Calculated properties

With DFT-PBEsol, we obtain for ZrTiN2 (space group P4/mmm) an E<sub>f</sub> of -1.86 eV/atom. Calculations on an atomically thin sheet of MnCdCl4 (at the lattice parameters of MgCdCl4) with LDA+U yield a largest on-site spin moment of 4.602 μB.